{"compound": "C10H10Cu3N4O12", "space_group": "P2_1/c", "method": "r²SCAN+rVV10", "electron effective mass m* (in-plane) [m_0]": 13, "DOS effective mass m_d* of the conduction band [m_0]": 4.7, "conduction-band effective DOS at 300 K [per cm³]": 2.6e+20, "energy of the next same-spin conduction band above the lowest conduction band [eV]": 0.00, "separation between E_c↑ and E_c↓ [eV]": 0.36, "hole effective mass m_p* [m_0]": 19}
{"compound": "C16H28N2O4", "space_group": "P-1", "method": "r²SCAN+rVV10", "hull distance [meV per atom]": 166, "cohesive energy [eV per atom]": 4.44, "mass per unit volume [g/cm^3]": 1.30}
{"compound": "AgNi3(HPO4)2(PO4)", "space_group": "C2/c", "method": "r²SCAN+U", "number of 4d electrons per silver atom in filled states": 9.9, "silver 4d band centre (filled states only, valence band top at zero) [eV]": -1.23, "number of 3d electrons per nickel atom in filled states": 8.2, "nickel 3d band centre (filled states only, valence band top at zero) [eV]": -3.06, "number of 1s electrons per hydrogen atom in filled states": 0.4, "hydrogen 1s band centre (filled states only, valence band top at zero) [eV]": -8.64}
{"compound": "Ca2Pd4CuSb3", "space_group": "P-4m2", "method": "r2SCAN", "Drude plasma frequency [eV]": 4.08, "√⟨v_F²⟩ [×10⁵ m/s]": 5.58, "resistivity–mean free path product (ρλ) [×10⁻¹⁶ Ω m²]": 17.2, "minimum plasma frequency [eV]": 3.09, "ħω_p (max) [eV]": 4.50, "ρ_0λ along the best axis [×10⁻¹⁶ Ω m²]": 14.5}
{"compound": "SrCa2Se3", "space_group": "Immm", "method": "HSE06", "calculated direct gap E_g^dir [eV]": 3.63, "calculated band gap including spin-orbit coupling [eV]": 2.85, "calculated direct band gap with SOC [eV]": 3.55}
{"compound": "NaH3F4", "space_group": "R-3c", "method": "r2SCAN", "average QTAIM charge of Na [e]": 0.92, "average QTAIM charge of H [e]": 0.75, "average QTAIM charge of F [e]": -0.79}
{"compound": "ZnAl2VO6", "space_group": "C2/c", "method": "r²SCAN+U shifted to the HSE06 gap", "lowest photon energy with direct absorption coefficient α_dir ≥ 1 μm⁻¹ [eV]": 2.94, "calculated optical absorption onset relative to E_g [eV]": 0.02, "lowest photon energy with direct absorption coefficient α_dir ≥ 10 μm⁻¹ [eV]": 4.92, "direct absorption coefficient at 589 nm [per μm]": 0.00, "photovoltaic efficiency limit of a 0.5 μm film from direct optical transitions [%]": 4.2}
{"compound": "Pd8Ge2S", "space_group": "C2/m", "method": "r2SCAN", "ε_2 at 3 eV excluding the intraband (Drude) term": 13, "ε_2 at 5 eV excluding the intraband (Drude) term": 6.4}
{"compound": "RbAg2ReBr8", "space_group": "P-1", "method": "r²SCAN+rVV10", "N(E_F) [per eV per atom]": 0.22}
{"compound": "BiMgO2F", "space_group": "P4mm", "method": "r2SCAN", "mean atomic volume [Å3/atom]": 14.2}
{"compound": "TiCuAuAl", "space_group": "F-43m", "method": "r2SCAN", "Drude plasma frequency [eV]": 4.41, "√⟨v_F²⟩ [×10⁵ m/s]": 5.02, "resistivity–mean free path product (ρλ) [×10⁻¹⁶ Ω m²]": 13.0}
{"compound": "SrPt5Au7", "space_group": "Imm2", "method": "r2SCAN", "Sr 4d PDOS at E_F (states/eV/Sr atom)": 0.13, "Pt 5d PDOS at E_F (states/eV/Pt atom)": 0.64, "Au 5d PDOS at E_F (states/eV/Au atom)": 0.13}
{"compound": "Y2IrPd3Ga4", "space_group": "P-4m2", "method": "r2SCAN", "average QTAIM charge of Y [e]": 1.82, "average QTAIM charge of Ir [e]": -1.22, "average QTAIM charge of Pd [e]": -1.07, "average QTAIM charge of Ga [e]": 0.20}
{"compound": "LiCuF4", "space_group": "P2_1/c", "method": "r2SCAN", "shortest Cu–F bond length [Å]": 1.77, "shortest Li–F bond length [Å]": 1.95}
{"compound": "CsYFeS3", "space_group": "P21/m", "method": "r²SCAN+rVV10", "V_zz(Cs) [×10²¹ V/m²]": -8.51, "η of the EFG at Cs": 0.59, "abs(C_Q) for Cs [MHz]": 0.706, "highest nuclear quadrupole resonance frequency of cesium [MHz]": 0.146, "V_zz(Y) [×10²¹ V/m²]": 3.51, "η of the EFG at Y": 0.32}
{"compound": "AgAuCl6", "space_group": "C2/m", "method": "r²SCAN+rVV10", "mean Ag Bader volume [Å^3]": 18.4, "mean Au Bader volume [Å^3]": 21.7, "mean Cl Bader volume [Å^3]": 27.3}